Calculated properties

With rev-vdW-DF2, we obtain for an ordered monolayer of the thiol C11H22S (R-SH → RS* + ½ H2, R = undec-10-enyl) on pristine (111) facet of Ni (5.5 molecules per square nanometre, with 2 in the computational cell) (remark: not checked against measurements; uncertain by about 0.2 μB) a spin moment change Δms of the FM slab on coating of -0.3 μB per molecule.
Calculations on an ordered monolayer of the carboxylic acid C7H5F9O2 (R-COOH → RCOO* + ½ H2, R = 1H,1H,2H,2H-perfluorohexyl) on pristine (0001) facet of Co (3.81 molecules per square nanometre, with 2 in the computational cell) with optB88-vdW on rev-vdW-DF2 geometries (remark: not checked against measurements; uncertain by about 0.2 μB) yield a spin moment change Δms of the FM slab on coating of -0.1 μB per molecule.